| Compound | Space group | Method | Remark | Excess enthalpy over a mechanical mixture of Fd$\bar{3}$m BaLa$_2$O$_4$ and Fd$\bar{3}$m BaLa$_2$S$_4$ [meV atom⁻¹] |
|---|---|---|---|---|
| Ba$_2$La$_4$S$_5$O$_3$ | Cm, #8 | PBEsol+D3(BJ) | doubtful: it includes the strain energy of another functional's geometry | 7.107 |